When amorphous InGaZnO4 containing an H_i defect (mean over sites) is calculated with HISS (remark: a learned potential made the glass; leaves out levels buried in the valence band, so may be too shallow), the occupied Kohn-Sham level of H relative to the CBM, charge state -1 is -2.86 eV.